First-principles data

At the MACE-MPA-0 (machine-learned potential) level, Cd_Nb in AlB2-type niobium diboride (1 in 8) shows a substitutional energy of 4.70 eV.
According to HSE, Na_K in Fr2KAlCl6 [Fm-3m] (1 in 4) has a calculated maximum gap around the Fermi energy of 5.853 eV and a calculated energy separation between the highest filled and lowest empty states of 5.853 eV.
According to r²SCAN, an ordered In0.2Al0.8Sb(100) slab [I-4m2] (8.8 Å film) has a calculated band gap of 0.98 eV.
According to r2SCAN+SOC, a silver nitrate(001) slab [P21212] (10.2 Å film) has an electron affinity χ of 4.20 eV.
According to HSEsol, the (110) surface of Ta4NbMo5 [P4/mmm] (4.5 Å film) has a calculated band gap of 0.00 eV.
At the HSE level, a Nb3N(100) slab [Pnma] (8.2 Å film) shows a work function of 3.58 eV.
At the vdW-DF-C09 level, Mn substituting for Cu in Ca2YCu2 [P4/mbm] (1 in 12) shows a D(E) averaged from about 0.4 eV below to about 0.4 eV above EF of 0.843 states/eV per atom, a spin polarization near the Fermi level of -8.52 % and a largest single-site spin moment (m_max) of 3.821 μ_B.
According to GGA-PBEsol, a MgGa2Te4(101) slab [I-42m] (16.1 Å film) has a surface energy σ of 0.34 J/m².
At the HSE level, a SrZnGa(100) slab [Imm2] (4.6 Å film) shows a work function of 2.84 eV.
At the HSE level, an antimony oxysulfide(100) slab [Cmc21] (5.8 Å film) (remark: doubtful: the cells may differ in a second way, such as a distortion that only some of them made, so their differences needn't come from the stated change) shows an IP of 5.62 eV.
According to GGA-PBEsol, an ordered InTe0.4Se0.4S0.2(11-20) slab [R3m] (4.2 Å film) has a D(E) averaged from about 0.2 eV below to about 0.2 eV above EF of 0.147 states/eV per atom.
According to GGA-PBEsol, PbCO2Cl [C2/m] has a calculated maximum gap around the Fermi energy of 2.757 eV and a calculated energy separation between the highest filled and lowest empty states of 2.757 eV.
According to HISS+SOC, the (010) surface of TiGa2F8 [C2/m] (6.9 Å film) has a calculated band gap of 5.14 eV.
At the PET-OMAD-S (machine-learned potential) level, a Cs2TcBr4I2(100) slab [I4/mmm] (7.8 Å film) shows a surface energy σ of 0.10 J/m².
According to r2SCAN+SOC, ScZrBi [P4/nmm] has a D(E) averaged from about 0.2 eV below to about 0.2 eV above EF of 0.863 states/eV per atom.
At the r2SCAN+D3(BJ)-ATM level, an ordered SrS0.8Se0.2(100) slab [C2/m] (6.1 Å film) shows an electron affinity χ of 2.72 eV.
At the GGA-PBEsol level, neutral V_Sc (site 1 of 2) in Sc4SnC2Sb [P-6m2] (32-atom cell) shows a D(E) averaged from about 0.4 eV below to about 0.4 eV above EF of 0.369 states/eV per atom.
According to HISS, a lithium gallate(110) slab [I-42d] (9.5 Å film) (remark: doubtful: it includes the strain energy of another functional's geometry) has a surface energy σ of 1.44 J/m².
At the MS-PBEl level, Na_Ca in cubic inverse perovskite Ca3GeO (1 in 24) (remark: doubtful: it includes the strain energy of another functional's geometry) shows a substitutional energy of 0.81 eV.
At the r²SCAN level, Co substituting for Pt (next to 4 Cu and 8 Pt) in WPt6Cu [P4/mmm] (1 in 24) shows a D(E) averaged from about 0.4 eV below to about 0.4 eV above EF of 0.611 states/eV per atom, a spin polarization near the Fermi level of -5.68 %, a total spin moment ms of the cell of 2.672 μ_B and a largest single-site spin moment (m_max) of 2.273 μ_B.
At the MACE-MPA-0+D3(BJ) (machine-learned potential) level, Na_Cu in Cu2CdSnTe4 [I-42m] (1 in 8) shows a substitutional energy of -0.88 eV.
According to TASK, Sb_Pb in Pb2Ti3O8 [P-1] (1 in 4) has a total spin moment ms of the cell of 1 μ_B and a largest single-site spin moment (m_max) of 0.719 μ_B.
According to WC, La5Si3O [Fmmm] has a D(E) averaged from about 0.4 eV below to about 0.4 eV above EF of 0.855 states/eV per atom.
According to TASK, CaCdC4N4S4 [C2] (remark: doubtful) has an average electron effective mass of 2.06 m0.
According to r²SCAN, neutral V_Sr in SrCu2Al3 [Cmcm] (24-atom cell) has a mean radial displacement of the defect's first coordination shell (positive outward) of -0.033 angstrom and a largest displacement of a host atom of 0.184 angstrom.
At the rev-vdW-DF2 level, a neutral Pt-on-Se antisite in Ti3PtSe6 [R-3] (30-atom cell, from the pure elements) (remark: doubtful: it includes the strain energy of another functional's geometry) shows a defect formation enthalpy ΔHf of 1.61 eV.
At the SOGGA level, neutral Pd_Te (5-fold site) in LaPd6Te2 [Cm] (36-atom cell) shows a D(E) averaged from about 0.4 eV below to about 0.4 eV above EF of 0.547 states/eV per atom.
At the PBEsol+DMFT level, ilmenite magnesium titanate shows a maximum dynamically screened moment of a d shell in the paramagnetic state of 0.023 μ_B and a largest instantaneous d-electron local moment of 1.169 μ_B.
At the HSE level, a LuTlPo2(11-20) slab [R-3m] (6.6 Å film) shows a surface energy σ of 0.49 J/m².
At the LDA level, PdAg5Sn2 [P3m1] (remark: doubtful: it includes the strain energy of another functional's geometry) shows an enthalpy of formation of 0.05 eV atom⁻¹.
At the GGA-PBEsol level, Au_Pd (13-fold site) in Pd8SnAs2 [P-1] (1 in 24) shows a D(E) averaged from about 0.4 eV below to about 0.4 eV above EF of 0.380 states/eV per atom.
At the r2SCAN+rVV10 level, Sn2TiTe3Se3 [P1] (remark: doubtful: it includes the strain energy of another functional's geometry) shows an E_mix (ref. Sn2TiSe6 and Sn2TiTe6, both P-31m) of 4.185 meV/atom.